First-principles data

When the reaction CCHCHCC* → CHCHC* + C2* on Al/Cu-terminated η2-CuAl(001) (axes b < c < a) is calculated with r2SCAN+rVV10//rev-vdW-DF2 (remark: not checked against measurements), the reaction energy for separately adsorbed reactants and products is 1.22 eV.